Computed values

Q: What does r²SCAN give for CuAuF4 (space group I4/mcm)?
A: The absorption of a small sphere in water (400 to 700 nm) is 8.9 μm²/μm³ and the absorption of a small sphere in water (700 to 1350 nm) is 16 μm²/μm³.

Task: estimate the r²SCAN result for La<sub>2</sub>InSn<sub>2</sub> intermetallic (space group P4/mbm, tetragonal).
Answer: absorption of a small sphere in water (400 to 700 nm) 14 μm²/μm³ and absorption of a small sphere in water (700 to 1350 nm) 5.0 μm²/μm³

Task: estimate the r²SCAN result for Hf<sub>4</sub>CuGa intermetallic (space group P4/mcc, tetragonal).
Answer: absorption of a small sphere in water (400 to 700 nm) 20 μm²/μm³ and absorption of a small sphere in water (700 to 1350 nm) 5.9 μm²/μm³

Task: estimate the r²SCAN result for Ti2Al (space group P63/mmc).
Answer: absorption of a small sphere in water (400 to 700 nm) 12 μm²/μm³ and absorption of a small sphere in water (700 to 1350 nm) 4.6 μm²/μm³

Q: What does r²SCAN give for vanadium manganese germanide (VMn<sub>6</sub>Ge) (space group P4/mmm, tetragonal)?
A: The absorption of a small sphere in water (400 to 700 nm) is 14 μm²/μm³ and the absorption of a small sphere in water (700 to 1350 nm) is 6.3 μm²/μm³.

Task: estimate the r²SCAN result for SrMgPt2Ga2 (space group P-3m1).
Answer: absorption of a small sphere in water (400 to 700 nm) 27 μm²/μm³ and absorption of a small sphere in water (700 to 1350 nm) 4.0 μm²/μm³

Q: What does r²SCAN give for Ba2AgAu3Sn4 (space group P-4m2)?
A: The absorption of a small sphere in water (400 to 700 nm) is 21 μm²/μm³ and the absorption of a small sphere in water (700 to 1350 nm) is 7.2 μm²/μm³.

Task: estimate the r²SCAN result for Y<sub>2</sub>Zn<sub>6</sub>Sn<sub>3</sub> intermetallic (space group P-62m, hexagonal).
Answer: absorption of a small sphere in water (400 to 700 nm) 8.7 μm²/μm³ and absorption of a small sphere in water (700 to 1350 nm) 2.1 μm²/μm³

Task: estimate the r²SCAN result for Ti<sub>2</sub>FeAl<sub>2</sub> intermetallic (space group I4<sub>1</sub>/amd, tetragonal).
Answer: absorption of a small sphere in water (400 to 700 nm) 13 μm²/μm³ and absorption of a small sphere in water (700 to 1350 nm) 3.3 μm²/μm³

Q: What does r²SCAN give for Mg<sub>3</sub>ZnGa intermetallic (space group P1, triclinic)?
A: The absorption of a small sphere in water (400 to 700 nm) is 6.9 μm²/μm³ and the absorption of a small sphere in water (700 to 1350 nm) is 1.8 μm²/μm³.

Task: estimate the r2SCAN+rVV10 result for yttrium gold telluride (YAuTe<sub>2</sub>) (space group Amm2, orthorhombic).
Answer: absorption of a small sphere in water (400 to 700 nm) 19 μm²/μm³ and absorption of a small sphere in water (700 to 1350 nm) 7.0 μm²/μm³

Task: estimate the r2SCAN+rVV10 result for Ir<sub>2</sub>La<sub>6</sub>SeS<sub>3</sub> (space group C2/m, monoclinic).
Answer: absorption of a small sphere in water (400 to 700 nm) 8.8 μm²/μm³ and absorption of a small sphere in water (700 to 1350 nm) 14 μm²/μm³

Q: What does r²SCAN give for MgCoRuP2 (space group I-4m2)?
A: The absorption of a small sphere in water (400 to 700 nm) is 16 μm²/μm³ and the absorption of a small sphere in water (700 to 1350 nm) is 5.5 μm²/μm³.

Q: What does r²SCAN give for NiCu<sub>3</sub>Zn<sub>2</sub> intermetallic (space group C2/m, monoclinic)?
A: The absorption of a small sphere in water (400 to 700 nm) is 22 μm²/μm³ and the absorption of a small sphere in water (700 to 1350 nm) is 2.9 μm²/μm³.

Task: estimate the r2SCAN+rVV10 result for Cu<sub>2</sub>Bi<sub>2</sub>LaO<sub>4</sub>S<sub>2</sub> (space group I4/mmm, tetragonal).
Answer: absorption of a small sphere in water (400 to 700 nm) 4.8 μm²/μm³ and absorption of a small sphere in water (700 to 1350 nm) 0.93 μm²/μm³

Q: What does r²SCAN give for rhodium gallium germanide (RhGa<sub>2</sub>Ge) (space group Cmcm, orthorhombic)?
A: The absorption of a small sphere in water (400 to 700 nm) is 11 μm²/μm³ and the absorption of a small sphere in water (700 to 1350 nm) is 3.0 μm²/μm³.

Q: What does r²SCAN give for TbNi₄P₂ (space group P4₂/mnm)?
A: The absorption of a small sphere in water (400 to 700 nm) is 21 μm²/μm³ and the absorption of a small sphere in water (700 to 1350 nm) is 6.4 μm²/μm³.

Task: estimate the r2SCAN+rVV10 result for AuAsTe (space group Cm, monoclinic).
Answer: absorption of a small sphere in water (400 to 700 nm) 17 μm²/μm³ and absorption of a small sphere in water (700 to 1350 nm) 4.4 μm²/μm³

Q: What does r²SCAN give for MgRh<sub>4</sub>ZnAl<sub>2</sub> intermetallic (space group P4/mmm, tetragonal)?
A: The absorption of a small sphere in water (400 to 700 nm) is 20 μm²/μm³ and the absorption of a small sphere in water (700 to 1350 nm) is 7.5 μm²/μm³.

Q: What does r²SCAN give for CaPdGa intermetallic (space group Pnma, orthorhombic)?
A: The absorption of a small sphere in water (400 to 700 nm) is 27 μm²/μm³ and the absorption of a small sphere in water (700 to 1350 nm) is 5.5 μm²/μm³.

Q: What does r²SCAN give for Ca3Pd4Si4 (space group Immm)?
A: The absorption of a small sphere in water (400 to 700 nm) is 30 μm²/μm³ and the absorption of a small sphere in water (700 to 1350 nm) is 8.2 μm²/μm³.

Q: What does r²SCAN give for Ni<sub>2</sub>Al<sub>5</sub> intermetallic (space group C2/c, monoclinic)?
A: The absorption of a small sphere in water (400 to 700 nm) is 10 μm²/μm³ and the absorption of a small sphere in water (700 to 1350 nm) is 3.7 μm²/μm³.

Task: estimate the r²SCAN result for thorium rhenium boride (ThReB<sub>4</sub>) (space group Cmmm, orthorhombic).
Answer: absorption of a small sphere in water (400 to 700 nm) 9.3 μm²/μm³ and absorption of a small sphere in water (700 to 1350 nm) 5.2 μm²/μm³

Task: estimate the r²SCAN result for Hf<sub>2</sub>MoAl intermetallic (space group Fm-3m, cubic).
Answer: absorption of a small sphere in water (400 to 700 nm) 10 μm²/μm³ and absorption of a small sphere in water (700 to 1350 nm) 3.3 μm²/μm³